DFT results

Ti₂Os₃As in P-3m1, No. 164 / r²SCAN / cell volume per atom: 14.4 Å3/atom
alpha-vanadium pentoxide / r²SCAN / B_0: 65 GPa; vs experiment: bulk modulus 50 GPa
LaCo₁₂B₆ in R-3m, No. 166 / r²SCAN / total magnetic moment per atom: 0.50 Bohr magnetons per atom; vs experiment: saturation moment per atom 0.285 μB (5 K, at 5 T)
Li3PoF in Pm-3m, interstitial H / r2SCAN+rVV10, against HSE06's band edges / donor ionization energy: 2.34 eV / acceptor ionisation energy (E_A − E_V): 0.81 eV / ionization energy of the deepest defect level, measured from the nearer band edge: 0.81 eV / E_f(H_i⁺, E_F = E_VBM): 1.35 eV
Fe₃₅Ga₂Al₇Si₂₆ in R-3, No. 148 / r²SCAN / cell volume per atom: 10.4 Å3/atom
In₈Ge₆BPO₂₈ (11-1) surface in Cm, No. 8 / r²SCAN / surface energy per unit area: 1.20 J m-2
LaNiAsO in P4/nmm, (110) surface / r²SCAN (remark: on (110), nearest to Ni) / r2SCAN activation energy for H₂ dissociation from the gas phase: 0.23 eV / ΔE‡_diss(H₂*, r²SCAN): 0.34 eV / r2SCAN transition-state energy for H₂ dissociation: 0.23 eV / adsorption energy ΔE_ads of H₂ dissociated into neighboring fragments, calculated with r2SCAN: -0.07 eV
Ca₃BiBO₃ in P6₃/mmc, No. 194 / r²SCAN / formation energy per atom: -2.55 eV per atom
ilmenite zinc metastannate / HSE06 / total magnetic moment per atom: 0.00 Bohr magnetons per atom
Ba₂Sr₂Ga₂TiTeO₁₂ in R-3m, No. 166 / r²SCAN / total magnetic moment per atom: 0.00 Bohr magnetons per atom
ordered GaSb₀.₁₂₅As₀.₈₇₅ in Pmn2₁, No. 31 / HSE06 / calculated band gap: 0.48 eV
Co7Au9O16 in C2/m, no spin / r2SCAN+U / formation energy per atom: -0.71 eV per atom
BiCu₂SbS₄ in Pmn2₁, No. 31 / r2SCAN+rVV10 / formation energy ΔE_cp relative to the most competing phases: 20 meV per atom
KCuHfTeSe2 in C2/m / r²SCAN / total magnetic moment per atom: 0.00 Bohr magnetons per atom
Ag₂ZnSiO₄ in Pc, No. 7 / r²SCAN / surface V_O formation energy: 3.37 eV
LiBiO₂(OH)₂ in P2₁/c, No. 14 / r2SCAN+rVV10 / formation energy per atom: -1.27 eV per atom